gaseous AlC5Cl2H11O2, the monomer of Al2(mmp)2Cl4, from the crystal with space group P21/c, 2 formula units per primitive cell, hypothetical packing copied from the Ga analogue
functional: rev-vdW-DF2
electric dipole moment: 6.46 D

splitting of Zr(OH)3-OZr(OH)3 (ZrO2 model cluster) at the Zr–O bond by H2O2 (its O–O bond remaining unbroken) under aqueous conditions, with 3 extra explicit water molecules and 1 M etchant, route where the new group first attaches to the metal
functional: PBE0-D3(BJ)/SMD//B3LYP-D4
remark: this method missed its lab check; the change with temperature is unreliable; the metal has fewer neighbors than in many solids, so may react far more easily than its film; the metal may hold too few waters; ωB97M-V's barriers on metals are below measured ones; forms with a further bridge, which can be much lower, were left out
decadic logarithm of the Eyring–Polanyi rate per bond in s⁻¹ at 80 °C with etchant at 1 mol dm⁻³: 3.7

aqueous cleavage of the Si-O bond of Si(OSiH3)(OH)2-OSiH3 (a cluster model of SiO2) by water (helped by NH4⁺), extra explicit waters: 3, etchant: 1 M, mechanism: associative
functional: ωB97M-V/SMD//B3LYP-D4
remark: this method missed its lab check; the change with temperature is unreliable
Δ‡G at 80 °C (greatest increase from the reactants or any preceding local minimum): 106.0 kJ mol⁻¹
decadic logarithm of the Eyring–Polanyi rate per bond in s⁻¹ at 80 °C with etchant at 1 mol dm⁻³: -2.8

amorphous Si2N2O with 1.7 NH2, 3.4 OH and 3.4 NH per nm², reaction NH2* + aniline → NHPh* + NH3 (surface group's replacement), 1.18 nm² surface cell
functional: HSE06-D3(BJ)//r²SCAN+rVV10
remark: not checked against measurements; a higher saddle may lie on the way; its edge-sharing tetrahedra may be unusually reactive; one patch of a glass that a learned potential made
reaction barrier with respect to the adsorbed initial state: 1.65 eV
transition-state energy relative to the separated reactants: 0.74 eV
reverse barrier from the adsorbed products: 1.44 eV
overall activation energy (maximum energy increase from any state to any later state, including desorption): 1.65 eV

Al(Me-amd)(C2H5)* → Al(C2H5)* + Me-amd* on Al/Ir-terminated IrAl(110), Me-amd: N,N'-dimethylacetamidinate
functional: rev-vdW-DF2
remark: the saddle has no imaginary mode on a rigid slab
Al-N bond length in the transition state (breaking bond): 3.06 Å
net adsorbate charge at the transition state from Bader analysis: 0.61 e
E_ZPE(TS) − E_ZPE(IS): -0.02 eV

anion dissociation (WH2F4⁻ → WH2F3⁻ + F, gas phase)
functional: ωB97M-V//ωB97X-D3(BJ)
remark: not checked against measurements; a ground state's spin is unsure; spin-contaminated
fragmentation energy at 0 K: 5.20 eV

amorphous indium gallium zinc oxide with an atomic ratio of In:Ga:Zn = 5:1:3, In atom (bonded to 5 O; to 6 O without the defect; 2.99 Å from the defect) at interstitial H (charge -1; as H on metal; nearest metals Zn at 1.6 Å, Zn at 1.7 Å, Zn at 2.9 Å, In at 2.9 Å and Ga at 3.0 Å)
functional: DFT (r2SCAN)
remark: such values missed their lab check, which had only other elements; a learned potential made the glass; usually not the lowest form at this charge
¹¹⁵In nuclear quadrupole coupling constant (C_Q): 245 MHz
η (EFG): 0.54

vacuum-separated Hf0.5Zr0.5O2 (001) slab containing 8 cation planes and constructed from the tetragonal structure (space group P42/nmc), indexed with a = 3.6 Å, b = 3.6 Å, c = 5.2 Å, alternating Hf/Zr layers, no adsorbates
functional: r²SCAN on r²SCAN+rVV10 geometries
remark: not checked against measurements
surface energy per unit area (mean of both faces): 1.43 J m⁻²
ΔE vs. bulk monoclinic (P21/c): 399.1 meV per cation
energy of the parent bulk crystal relative to the bulk monoclinic (P21/c) phase: 113.7 meV per cation
absolute vacuum-level difference between the two surfaces: 0.00 eV